InGaB6Sb8 [Amm2] by PBE+D3(BJ) (remark: doubtful: it includes the strain energy of another functional's geometry) → E$_{mix}$ (ref. InB$_3$Sb$_4$ and GaB$_3$Sb$_4$, both Pmm2) 8.319 meV per atom